[r2SCAN+rVV10] YAgTe2 (C2/m): bulk modulus K = 38 GPa
[r2SCAN+U] HgNi8Co3(PO4)8 (P1): bulk modulus K = 104 GPa
[r²SCAN] Cu₆MgO₈ (Fm3̄m): bulk modulus K = 148 GPa
[r2SCAN+rVV10] Y₄InTe₃ (Cmmm): bulk modulus K = 60 GPa
[r²SCAN] Sc₁₇Ir₆WO₃₆ (P1): bulk modulus K = 198 GPa
[r2SCAN+rVV10] Mn₂TiS₆ (P3̄m1): bulk modulus K = 40 GPa
[r2SCAN+rVV10] In6Se3S2 (R-3m): bulk modulus K = 43 GPa
[r2SCAN+rVV10] CuSbSe (C2/m): bulk modulus K = 29 GPa